Simulation summary

Q: What does r²SCAN give for the (010) facet of Cd3Sn (Pmmn) (remark: perhaps lowered by a distortion)?
A: The surface energy is 0.3 J/m².